Computed values

Q: What does BEEF-vdW give for Al$_{3}$Pt$_{2}$Sr$_{2}$ (space group C2/m) (remark: doubtful: it includes the strain energy of another functional's geometry)?
A: The enthalpy of formation is -0.8 eV/atom.

Task: estimate the PBEsol result for Al$_{4}$In$_{8}$P$_{6}$SbAs$_{5}$ (space group Cm).
Answer: enthalpy of formation -0.3 eV/atom

Q: What does PBEsol give for In$_{2}$Ge (space group Fm$\bar{3}$m)?
A: The enthalpy of formation is 0.1 eV/atom.

Task: estimate the PBEsol result for Cd$_{4}$OS$_{3}$ (space group Pmn2$_{1}$).
Answer: enthalpy of formation -0.7 eV/atom